DFT results

compound  space group  case  method  remark  result
SrSnO3 with the perovskite structure  -  (110) thin film at a biaxial misfit strain of +2%, Pnma symmetry  DFT-LDA  not checked against measurements  calculated band gap 2.06 eV
Pca2₁ ZrO2 with 3.12% Mg on cation sites, compensated by vacancies on 1.56% of O sites  -  stress-free, one Zr31MgO63 SQS, most favourable unconstrained ferroelectric reversal path identified in a cell of 32 f.u.  DFT-LDA  not checked against measurements  switching barrier 22.6 meV per formula unit
gas-phase dissociation GaCl2(StBu)⁺ → GaCl(StBu) + Cl⁺  -  -  ωB97M-V//ωB97X-D3(BJ)  not checked against measurements  dissociation energy at 0 K 8.15 eV
gaseous GaMe(OiPr)⁻  -  singlet, anion of: isopropoxo(methyl)gallium  ωB97X-D3(BJ)  -  zero-point energy 3.570 eV
F⁻-induced Si–O bond scission in Si(CH3)3–OH (low-k SiCOH cluster model) in aqueous solution  -  3 extra explicit H2O, [etchant] = 1 M, associative pathway  r²SCAN-D4/SMD//B3LYP-D4  this method missed its lab check  Gibbs energy of the reactant complex relative to the separated reactants (25 °C) 21.6 kJ/mol; Gibbs energy of the first transition state relative to the separated reactants (Si-F forms, 25 °C) 87.1 kJ/mol; Gibbs energy of the intermediate relative to the separated reactants (adduct, 25 °C) 70.1 kJ/mol; Gibbs energy of the second transition state relative to the separated reactants (Si-O breaks, 25 °C) 89.2 kJ/mol; Gibbs energy of the product complex relative to the separated reactants (25 °C) 65.6 kJ/mol
4H-SiC  P63mc  Al on Si's site next to a vacancy of C, 4H polytype, charge 0, spin 1/2, on the hexagonal site of C and the quasi-cubic site of Si, about Cs symmetry, nucleus: Si with 4 C at 1.88 to 1.89 Å, 6.27 Å from the atom with the most spin, mean of 2 alike  DD-PBE0 on HSE06 geometries  -  net spin on the atom (in its Voronoi cell) 0.010 electrons
HCl-mediated Si–N bond cleavage in the Si(NH2)3-NH2 cluster model of SiN_x in water  -  3 additional explicit water molecules, 1 M preassociated etchant, alternative associative pathway, not the lowest path found  PBE0-D3(BJ)/SMD//B3LYP-D4  this method missed its lab check; ωB97M-V's Si-N barriers are far below those from measured etch rates  Gibbs energy barrier at 25 °C (largest rise from the reactants or any minimum reached first) 61.2 kJ/mol
Ge4Se3S  P-1, triclinic  B(S) center, ordered alloy, chemical potentials referenced to the elemental phases  r²SCAN+rVV10 with HSE06 band edges  not checked against measurements  formation energy with Fermi level in mid gap 3.33 eV; most stable charge with Fermi level in mid gap -2 e